r²SCAN+rVV10 predicts that HgAuSrNaAs2 (space group P3m1) has a V/N of 23.1 Å³ per atom.

r²SCAN+U predicts that Sc2Fe2CoO7 (space group P63mc) has a net magnetic moment μ of 0.00 μB/atom.

G₀W₀@HSE06 with spin-orbit coupling gives Li2Sn3S4 (space group R-3m) (start: HSE06) a classification margin from one-shot GW of 0.12 eV, an E_inv (G0W0, negative for inverted bands) of -1.04 eV and a lasting inversion energy from one-shot GW of -0.12 eV.

r²SCAN+U predicts that CuCo2FeO5 (space group C2/m) has a ρ_calc of 5.73 g/cc and a ΔE vs. competing phases of 113 meV/atom.

r²SCAN gives Rh2ZrO5 (space group P-1) a formation energy of -1.83 eV per atom.

r²SCAN gives ZrSc3N (space group P-3m1) a ρ_calc of 4.17 g/cc, a ΔE vs. competing phases of 19 meV/atom, a cohesive energy per atom of 5.38 eV per atom and a DOS at EF of 0.57 per eV per atom.

r²SCAN gives Mn8Nb3Zr (space group P3m1) (no spin) a V/N of 13.2 Å³ per atom.

r²SCAN+U+rVV10 predicts that SnTi2O4 (space group Cmmm) has a formation energy of -2.79 eV per atom.